First-principles data

Crystal & Symmetry & Theory & Mixing enthalpy with respect to R-3m Cs$_3$K$_2$AgSb$_2$ and R-3m Cs$_3$K$_2$CuSb$_2$ [meV/atom] \\
\hline
Cs6K4CuAgSb4 & P2/m & HSE06 & 0.854 \\